First-principles data

With DFT-r2SCAN, we obtain for orthorhombic InCoLa4Te (Cmcm) a 5s-projected electron count per In site in the occupied bands of 1.3, a centre of gravity of the occupied In 5s states with respect to the Fermi energy of -5.11 eV, a 5p-projected electron count per In site in the occupied bands of 2.4, a centre of gravity of the occupied In 5p states with respect to the Fermi energy of -0.93 eV, a 5s-projected electron count per Te site in the occupied bands of 1.7 and a centre of gravity of the occupied Te 5s states with respect to the Fermi energy of -12.05 eV.